Q: What does DFT (PBEsol) give for Ti6Al2O [Fm-3m]?
A: The volume is 14.7 Å³ per atom.